Computed values

Compound, Space group, Case, Functional, Remark, Minimum arsenic–boron separation r_min [angstrom], Bond-stretching force constant k between As and its nearest B neighbor [eV/Å²], Minimum arsenic–phosphorus separation r_min [angstrom], Bond-stretching force constant k between As and its nearest P neighbor [eV/Å²], Interatomic distance r(As–B) to the 2nd through 3rd closest B atoms [angstrom], As–B stretching force constant for the 2nd to 3rd nearest B atoms [eV/Å²]
zinc-blende BP, F-43m, "As_i, net charge +1 e", HSE06 hybrid DFT, "from a small supercell, whose images affect the defect strongly", 1.93, 15.8, 2.09, 21.1, 2.20, 4.5